MACE-MPA-0 (machine-learned potential) run on Sr3NiAl3Ge2 (space group P-62m, no. 189) finished: E_form = -0.4 eV/atom
r2SCAN run on CaCo2BP (space group I4mm, no. 107) (remark: doubtful: it includes the strain energy of another functional's geometry) finished: E_form = -0.6 eV/atom
PBEsol run on GaAl4N2P3 (space group I-4m2, no. 119) finished: E_form = -0.6 eV/atom
PET-OMAD-S (machine-learned potential) run on Pb6Se3STe2 (space group C2, no. 5) finished: E_form = -0.5 eV/atom